DFT results

hexagonal BN(0001) with an orthorhombic Bi2TeO6(111) overlayer was studied in r²SCAN+rVV10, where its separation work equals 0.352 J m⁻², its closest atomic contact across the interface equals 2.56 Å and its potential step due to the interface dipole equals 0.357 eV.
Within r²SCAN+rVV10, rhombohedral RbTmS2(10-14) with a tetragonal CuBSe2(110) overlayer is found to have a separation work of 0.398 J m⁻², a closest atomic contact across the interface of 1.84 Å and a potential step due to the interface dipole of 1.53 eV.
Within r²SCAN+rVV10, orthorhombic CuSe2(101) with a cubic LaSe(100) overlayer is found to have a separation work of 1.83 J m⁻², a closest atomic contact across the interface of 2.97 Å and a contact potential difference Φ(LaSe) − Φ(CuSe2) of -3.01 eV.
Within r²SCAN+rVV10, P-62m TaN(10-10) on Pnma IrGe(001) is found to have a separation work of 3.29 J m⁻² and a closest atomic contact across the interface of 1.95 Å.
Within r²SCAN+rVV10, tetragonal AgAlTe2(101) with a cubic SnTe(110) overlayer is found to have a separation work of 0.341 J m⁻², a closest atomic contact across the interface of 2.76 Å and a potential step due to the interface dipole of -0.0769 eV.
cubic BaSnO3(100) with a tetragonal MgF2(100) overlayer was studied in r²SCAN+rVV10, where its separation work equals 0.616 J m⁻², its closest atomic contact across the interface equals 2.06 Å and its potential step due to the interface dipole equals 1.36 eV.
Within r²SCAN+rVV10, Pm-3m KHgF3(110) on Fd-3m La2Hf2O7(110) is found to have a separation work of 1.37 J m⁻², a closest atomic contact across the interface of 2.02 Å and a potential step due to the interface dipole of 0.292 eV.
Within r²SCAN+rVV10, tetragonal ZnSnSb2(110) with a tetragonal CuInTe2(110) overlayer is found to have a separation work of 1.10 J m⁻², a closest atomic contact across the interface of 2.53 Å and a potential step due to the interface dipole of -0.00635 eV.
trigonal BaMg2As2(0001) with a TiSi2(111) [Fddd] overlayer was studied in r²SCAN+rVV10 (remark: this method failed a lab check: work of separation), where its separation work equals 1.03 J m⁻².
Within r²SCAN+rVV10, orthorhombic TlF(001) with a cubic Sc3InN(111) overlayer (remark: this method failed a lab check: work of separation) is found to have a separation work of 1.35 J m⁻².
Within r²SCAN+rVV10, orthorhombic LiB3O5(100) with a cubic Pt(111) overlayer (remark: this method failed a lab check: work of separation) is found to have a separation work of 0.589 J m⁻².
Pnma LaFeO3(100) on F-43m CdTe(110) was studied in r²SCAN+rVV10, where its separation work equals 0.657 J m⁻², its closest atomic contact across the interface equals 2.21 Å and its potential step due to the interface dipole equals -0.505 eV.
Ru(0001) on MgO(001) (rock salt structure) was studied in r²SCAN+rVV10 (remark: this method failed a lab check: a work of adhesion's change between two substrates), where its ideal work of separation (W_sep) equals 0.850 J m⁻², its adhesion energy Wad (capped at twice the metal's surface energy) equals 0.852 J m⁻² and its contact angle (CA) equals 137 degrees.
Within r²SCAN+rVV10, tetragonal CuAlSe2(101) with a trigonal AgScSe2(0001) overlayer is found to have a separation work of 0.774 J m⁻², a closest atomic contact across the interface of 2.33 Å and a potential step due to the interface dipole of -0.730 eV.
Within r²SCAN+rVV10, rhombohedral InSe(0001) with a tetragonal TiAl(001) overlayer, lattice match 2 (remark: this method failed a lab check: work of separation) is found to have a separation work of 2.63 J m⁻².
Within r²SCAN+rVV10, tetragonal Ba4Sb2O(001) with a tetragonal ZrO2(001) overlayer is found to have a separation work of 0.833 J m⁻², a closest atomic contact across the interface of 2.74 Å and a potential step due to the interface dipole of 1.26 eV.